Simulation summary

HSE gives an atomically thin sheet of Cl<sub>2</sub>NbSe<sub>2</sub> (uniaxial strain of +2% in the sheet plane, transverse to the shortest primitive vector, no Poisson relaxation) a computed smallest direct gap of 2.107 eV, a hole mass (harmonic mean over directions) of 7.612 m_e, an energy relative to the unstrained cell of 2.631 meV/atom and a uniaxial stress, positive in tension of 1.288 N/m.